Simulation summary

- H-terminated Si(100)-(2×1) (one H per dimer atom), band of the umbrella of CH3 bonded to Al (2 modes per cell) at the reacting site after the step Si-H* + AlMe3 → Si-AlMe2* + CH4, simulation cell of 1.2 nm²: GGA-PBEsol (remark: not checked against measurements; the product may have lower forms; rough, from few k-points) I_IR per cell (in-plane, x + y) 20 km/mol